DFT results

- monoclinic CsKS3Sn in C2/m: r²SCAN+rVV10 shifted to the HSE06 gap absorption threshold for vertical transitions at α = 1 μm⁻¹ 3.53 eV, calculated absorption onset relative to the band gap 0.13 eV, absorption threshold for vertical transitions at α = 10 μm⁻¹ 3.96 eV, direct-transition absorption coefficient α(589 nm) 0.00 per μm, ideal solar cell efficiency η (thickness L = 0.5 μm, direct absorption) 1.1 %
- triclinic CsF8MoSn2 in P-1: r²SCAN+U shifted to the HSE06 gap absorption threshold for vertical transitions at α = 1 μm⁻¹ 3.52 eV, calculated absorption onset relative to the band gap 0.16 eV, absorption threshold for vertical transitions at α = 10 μm⁻¹ 3.59 eV, direct-transition absorption coefficient α(589 nm) 0.00 per μm, ideal solar cell efficiency η (thickness L = 0.5 μm, direct absorption) 1.1 %
- tetragonal AcLaO2Se in I4mm: r²SCAN shifted to the HSE06 gap absorption threshold for vertical transitions at α = 1 μm⁻¹ 3.60 eV, calculated absorption onset relative to the band gap 0.13 eV, absorption threshold for vertical transitions at α = 10 μm⁻¹ 3.90 eV, direct-transition absorption coefficient α(589 nm) 0.00 per μm, ideal solar cell efficiency η (thickness L = 0.5 μm, direct absorption) 0.8 %
- monoclinic Ca2Li4MgN6Si2 in C2/m: r²SCAN shifted to the HSE06 gap absorption threshold for vertical transitions at α = 1 μm⁻¹ 4.93 eV, calculated absorption onset relative to the band gap 0.34 eV, absorption threshold for vertical transitions at α = 10 μm⁻¹ 5.23 eV, direct-transition absorption coefficient α(589 nm) 0.00 per μm, ideal solar cell efficiency η (thickness L = 0.5 μm, direct absorption) 0.0 %
- triclinic C11H11NO4S in P-1: r²SCAN+rVV10 shifted to the HSE06 gap absorption threshold for vertical transitions at α = 1 μm⁻¹ 3.31 eV, calculated absorption onset relative to the band gap 0.04 eV, absorption threshold for vertical transitions at α = 10 μm⁻¹ 3.41 eV, direct-transition absorption coefficient α(589 nm) 0.00 per μm, ideal solar cell efficiency η (thickness L = 0.5 μm, direct absorption) 2.2 %
- monoclinic BiCe2Rb3Te6 in C2/m: r²SCAN+rVV10 shifted to the HSE06 gap absorption threshold for vertical transitions at α = 1 μm⁻¹ 4.00 eV, calculated absorption onset relative to the band gap 1.29 eV, absorption threshold for vertical transitions at α = 10 μm⁻¹ 4.27 eV, direct-transition absorption coefficient α(589 nm) 0.00 per μm, ideal solar cell efficiency η (thickness L = 0.5 μm, direct absorption) 1.2 %
- monoclinic F3NaO8Pr2S2 in C2/c: r²SCAN shifted to the HSE06 gap (remark: 4f levels left out) absorption threshold for vertical transitions at α = 1 μm⁻¹ 8.26 eV, calculated absorption onset relative to the band gap 0.08 eV, absorption threshold for vertical transitions at α = 10 μm⁻¹ 8.49 eV, direct-transition absorption coefficient α(589 nm) 0.00 per μm, ideal solar cell efficiency η (thickness L = 0.5 μm, direct absorption) 0.0 %
- Ca6N3H2Br in P-3m1: r²SCAN shifted to the HSE06 gap absorption threshold for vertical transitions at α = 1 μm⁻¹ 3.32 eV, calculated absorption onset relative to the band gap 0.21 eV, absorption threshold for vertical transitions at α = 10 μm⁻¹ 3.63 eV, direct-transition absorption coefficient α(589 nm) 0.00 per μm, ideal solar cell efficiency η (thickness L = 0.5 μm, direct absorption) 2.1 %
- CeCm3(PO4)4 in Cm: r²SCAN+U shifted to the HSE06 gap absorption threshold for vertical transitions at α = 1 μm⁻¹ 4.91 eV, calculated absorption onset relative to the band gap 0.41 eV, absorption threshold for vertical transitions at α = 10 μm⁻¹ 7.44 eV, direct-transition absorption coefficient α(589 nm) 0.00 per μm, ideal solar cell efficiency η (thickness L = 0.5 μm, direct absorption) 0.0 %
- monoclinic YCm3(PO4)4 in Cm: r²SCAN shifted to the HSE06 gap absorption threshold for vertical transitions at α = 1 μm⁻¹ 7.13 eV, calculated absorption onset relative to the band gap 0.11 eV, absorption threshold for vertical transitions at α = 10 μm⁻¹ 7.44 eV, direct-transition absorption coefficient α(589 nm) 0.00 per μm, ideal solar cell efficiency η (thickness L = 0.5 μm, direct absorption) 0.0 %
- trigonal CdCl6IrK in P312: r²SCAN+rVV10 shifted to the HSE06 gap absorption threshold for vertical transitions at α = 1 μm⁻¹ 3.92 eV, calculated absorption onset relative to the band gap 0.15 eV, absorption threshold for vertical transitions at α = 10 μm⁻¹ 5.49 eV, direct-transition absorption coefficient α(589 nm) 0.00 per μm, ideal solar cell efficiency η (thickness L = 0.5 μm, direct absorption) 0.1 %
- C14H15ClN2 in P21: r²SCAN+rVV10 shifted to the HSE06 gap absorption threshold for vertical transitions at α = 1 μm⁻¹ 4.37 eV, calculated absorption onset relative to the band gap 0.06 eV, absorption threshold for vertical transitions at α = 10 μm⁻¹ 4.41 eV, direct-transition absorption coefficient α(589 nm) 0.00 per μm, ideal solar cell efficiency η (thickness L = 0.5 μm, direct absorption) 0.0 %
- Cs2GaP3O10 in P21/c: r²SCAN shifted to the HSE06 gap absorption threshold for vertical transitions at α = 1 μm⁻¹ 7.29 eV, calculated absorption onset relative to the band gap 0.98 eV, absorption threshold for vertical transitions at α = 10 μm⁻¹ 8.36 eV, direct-transition absorption coefficient α(589 nm) 0.00 per μm, ideal solar cell efficiency η (thickness L = 0.5 μm, direct absorption) 0.0 %
- orthorhombic F8InNa2V in Cmmm: r²SCAN+U shifted to the HSE06 gap absorption threshold for vertical transitions at α = 1 μm⁻¹ 5.91 eV, calculated absorption onset relative to the band gap 2.25 eV, absorption threshold for vertical transitions at α = 10 μm⁻¹ 7.25 eV, direct-transition absorption coefficient α(589 nm) 0.00 per μm, ideal solar cell efficiency η (thickness L = 0.5 μm, direct absorption) 0.0 %
- Na3WO3F3 in R3: r²SCAN shifted to the HSE06 gap absorption threshold for vertical transitions at α = 1 μm⁻¹ 6.38 eV, calculated absorption onset relative to the band gap 0.17 eV, absorption threshold for vertical transitions at α = 10 μm⁻¹ 6.42 eV, direct-transition absorption coefficient α(589 nm) 0.00 per μm, ideal solar cell efficiency η (thickness L = 0.5 μm, direct absorption) 0.0 %
- GdScO3 in Imma: r²SCAN shifted to the HSE06 gap absorption threshold for vertical transitions at α = 1 μm⁻¹ 5.60 eV, calculated absorption onset relative to the band gap 0.26 eV, absorption threshold for vertical transitions at α = 10 μm⁻¹ 5.82 eV, direct-transition absorption coefficient α(589 nm) 0.00 per μm, ideal solar cell efficiency η (thickness L = 0.5 μm, direct absorption) 0.0 %
- Ra2AcBiO6 in R-3: r²SCAN shifted to the HSE06 gap absorption threshold for vertical transitions at α = 1 μm⁻¹ 4.00 eV, calculated absorption onset relative to the band gap 0.61 eV, absorption threshold for vertical transitions at α = 10 μm⁻¹ 4.24 eV, direct-transition absorption coefficient α(589 nm) 0.00 per μm, ideal solar cell efficiency η (thickness L = 0.5 μm, direct absorption) 0.0 %
- rhombohedral La3O14PrZr4 in R-3m: r²SCAN shifted to the HSE06 gap (remark: 4f levels left out) absorption threshold for vertical transitions at α = 1 μm⁻¹ 5.90 eV, calculated absorption onset relative to the band gap 0.39 eV, absorption threshold for vertical transitions at α = 10 μm⁻¹ 6.39 eV, direct-transition absorption coefficient α(589 nm) 0.00 per μm, ideal solar cell efficiency η (thickness L = 0.5 μm, direct absorption) 0.0 %
- NH4HCO3 in Pccn: r²SCAN+rVV10 shifted to the HSE06 gap absorption threshold for vertical transitions at α = 1 μm⁻¹ 7.89 eV, calculated absorption onset relative to the band gap 0.60 eV, absorption threshold for vertical transitions at α = 10 μm⁻¹ 8.58 eV, direct-transition absorption coefficient α(589 nm) 0.00 per μm, ideal solar cell efficiency η (thickness L = 0.5 μm, direct absorption) 0.0 %
- trigonal HI2N3Sr6 in P-3m1: r²SCAN+rVV10 shifted to the HSE06 gap absorption threshold for vertical transitions at α = 1 μm⁻¹ 2.90 eV, calculated absorption onset relative to the band gap 0.04 eV, absorption threshold for vertical transitions at α = 10 μm⁻¹ 3.34 eV, direct-transition absorption coefficient α(589 nm) 0.00 per μm, ideal solar cell efficiency η (thickness L = 0.5 μm, direct absorption) 5.6 %
- monoclinic HLiO4S in P21/c: r²SCAN+rVV10 shifted to the HSE06 gap absorption threshold for vertical transitions at α = 1 μm⁻¹ 9.14 eV, calculated absorption onset relative to the band gap 0.89 eV, absorption threshold for vertical transitions at α = 10 μm⁻¹ 10.22 eV, direct-transition absorption coefficient α(589 nm) 0.00 per μm, ideal solar cell efficiency η (thickness L = 0.5 μm, direct absorption) 0.0 %
- monoclinic F2HgO2Pb2 in C2/m: r²SCAN shifted to the HSE06 gap absorption threshold for vertical transitions at α = 1 μm⁻¹ 3.84 eV, calculated absorption onset relative to the band gap 0.24 eV, absorption threshold for vertical transitions at α = 10 μm⁻¹ 4.29 eV, direct-transition absorption coefficient α(589 nm) 0.00 per μm, ideal solar cell efficiency η (thickness L = 0.5 μm, direct absorption) 0.2 %
- SrCoF4 in P21: r²SCAN+U shifted to the HSE06 gap absorption threshold for vertical transitions at α = 1 μm⁻¹ 6.15 eV, calculated absorption onset relative to the band gap 1.00 eV, absorption threshold for vertical transitions at α = 10 μm⁻¹ 7.40 eV, direct-transition absorption coefficient α(589 nm) 0.00 per μm, ideal solar cell efficiency η (thickness L = 0.5 μm, direct absorption) 0.0 %
- tetragonal CaLi2O4Ti in I-42m: r²SCAN shifted to the HSE06 gap absorption threshold for vertical transitions at α = 1 μm⁻¹ 6.46 eV, calculated absorption onset relative to the band gap 0.21 eV, absorption threshold for vertical transitions at α = 10 μm⁻¹ 6.70 eV, direct-transition absorption coefficient α(589 nm) 0.00 per μm, ideal solar cell efficiency η (thickness L = 0.5 μm, direct absorption) 0.0 %